Simulation summary

| Formula | Space group | System | Functional | Result |
|---|---|---|---|---|
| Ti5(CN2)N5 | Pmmm | compare: mixture | BEEF-vdW against the same mixture | energy in BEEF-vdW above the mixture of its competing phases 92 meV per atom |
| GaZnAsI | P6$_3$/mmc, #194 | - | HSE06+D3 | formation energy -0.4 eV per atom |